DFT results

[DFT-r2SCAN] Ca₂Fe₂Ge₂N (C2/m): density = 4.91 g/cm³, energy above competing phases = -3 meV/atom, cohesive energy = 4.31 eV/atom, states at Fermi level = 0.37 per eV per atom
[r2SCAN+rVV10] AgCdInSe₃ (Cm): density = 5.67 g/cm³, energy above competing phases = 14 meV/atom, cohesive energy = 3.10 eV/atom